Calculated properties

transition-state theory on optB88-vdW//r2SCAN+rVV10 gives the reaction O-H* + Ru(EtCp)(dmpd) → O-Ru(EtCp)* + Hdmpd (Ru(EtCp)(dmpd) = (2,4-dimethylpentadienyl)(ethylcyclopentadienyl)ruthenium) at a full inhibitor layer of (dimethylamino)trimethylsilane (bound by SiMe3(NMe2) + H* → SiC3H9* + C2H7N; 0.7 per nm²) on methylated amorphous SiO2 (a model of SiOCH), with 2.8 Si-CH3 and 1.4 OH per nm² (1.45 nm² cell, gas at 10 Pa) (remark: not checked against measurements; from a constrained structure, not a true saddle; one patch of a glass that a learned potential made; the slab may have a lower form; the top may be a constrained point on the way into the layer; with estimated vibrations) a log10 of the site-normalised net rate (s⁻¹) at 150 °C, parallel reactions not considered of -12.2, a log10 of the site-normalised net rate (s⁻¹) at 250 °C, parallel reactions not considered of -9.4 and a log10 of the site-normalised net rate (s⁻¹) at 350 °C, parallel reactions not considered of -7.7. transition-state theory on rev-vdW-DF2//r2SCAN+rVV10 predicts that the reaction [C2H3O2]* + Ru(EtCp)(dmpd) → dmpd* + [C2H3O2]Ru(EtCp) (Ru(EtCp)(dmpd) = (2,4-dimethylpentadienyl)(ethylcyclopentadienyl)ruthenium) at a full inhibitor layer of acetic acid (bound by AcOH + NH2* → C2H3O2* + NH3; 4.3 per nm²) on a-Si3N4 with an areal density of 4.3 per nm² for NH2 and 4.3 per nm² for NH (10 Pa gas pressure, 1.16 nm² cell) (remark: not checked against measurements; from a constrained structure, not a true saddle; its edge-sharing tetrahedra may be unusually reactive; one patch of a glass that a learned potential made; the final products' energy is unknown; the slab has a lower form; with estimated vibrations) has a log10 of the site-normalised net rate (s⁻¹) at 150 °C, parallel reactions not considered of -59.3, a log10 of the site-normalised net rate (s⁻¹) at 250 °C, parallel reactions not considered of -48.1 and a log10 of the site-normalised net rate (s⁻¹) at 350 °C, parallel reactions not considered of -40.5. transition-state theory on optB88-vdW//r2SCAN+rVV10 gives the reaction OH* + EtSH → SEt* + H2O (EtSH = ethanethiol) on a-Al2O3 with an OH site density of 7.2 sites/nm² (10 Pa gas pressure, 1.11 nm² cell) (remark: r2SCAN+rVV10 missed its lab check on sticking probabilities; an unconfirmed saddle; one patch of a glass that a learned potential made; other bonds change too; the slab has a lower form; with estimated vibrations) a log10 of the site-normalised net rate (s⁻¹) at 150 °C, parallel reactions not considered of -8.6, a log10 of the site-normalised net rate (s⁻¹) at 250 °C, parallel reactions not considered of -6.4, a log10 of the site-normalised net rate (s⁻¹) at 350 °C, parallel reactions not considered of -4.8 and a log10 of the site-normalised net rate (s⁻¹) at 450 °C, parallel reactions not considered of -3.7. transition-state theory on r2SCAN+rVV10 gives the reaction [C5H6O2]H* + Hf(OtBu)4 → [C5H6O2]Hf(OtBu)3* + tBuOH (Hf(OtBu)4 = tetrakis(tert-butoxo)hafnium) at a full inhibitor layer of acetylacetone (enol) (bound by Hacac → C5H7O2* + ½ H2; 2.5 per nm²), less one molecule per cell, on bare (0001) face of ruthenium (10 Pa gas pressure, 1.57 nm² cell) (remark: not checked against measurements; an unconfirmed saddle; the separated products may be too high; with estimated vibrations) a log10 of the site-normalised net rate (s⁻¹) at 150 °C, parallel reactions not considered of 1.5, a log10 of the site-normalised net rate (s⁻¹) at 250 °C, parallel reactions not considered of 0.2 and a log10 of the site-normalised net rate (s⁻¹) at 350 °C, parallel reactions not considered of -0.6. transition-state theory on optB88-vdW//r2SCAN+rVV10 predicts that the reaction ZrCl4 → ZrCl3* + Cl* on amorphous HfO2 with 6.7 OH per nm² (1.19 nm² cell, gas at 10 Pa) (remark: r2SCAN+rVV10 missed its lab check on sticking probabilities; includes a surface proton's move; one patch of a glass that a learned potential made; the product can fall back, so it assumes a further step that takes 1 s) has a log10 of the site-normalised net rate (s⁻¹) at 150 °C, parallel reactions not considered of -3.4, a log10 of the site-normalised net rate (s⁻¹) at 250 °C, parallel reactions not considered of -2.6, a log10 of the site-normalised net rate (s⁻¹) at 350 °C, parallel reactions not considered of -2.1 and a log10 of the site-normalised net rate (s⁻¹) at 450 °C, parallel reactions not considered of -1.7.